Calculated properties

Task: estimate the PBE result for orthorhombic YWFe6Co5 (Imm2).
Answer: cell length a 4.658 Å, b-axis length 8.404 Å and c-axis lattice parameter 8.453 Å